First-principles data

ZnTlP (space group P63/mmc) by r2SCAN+rVV10 -> ΔHf -0.1 eV per atom